DFT results

crystal  system  functional  remark  result
zinc-blende cadmium telluride  P–P defect pair (P_Te–P_Te), charge +2, C1 symmetry, local vibrational mode: the 4th highest of 7 found about its light atoms, shared by the defect's P and P  DFT-r2SCAN  -  harm. freq. 261 1/cm
Au on Pd's site in amorphous Pd80Si20  mean over sites  RPBE on r2SCAN geometries  not checked against measurements; a learned potential made the glass; sites were chosen for an easy hop of the host's atom  attractive interaction energy with a neighbouring Pd vacancy (negative if repulsive) 0.04 eV; vacancy-mediated migration barrier into an adjacent Pd vacancy 0.22 eV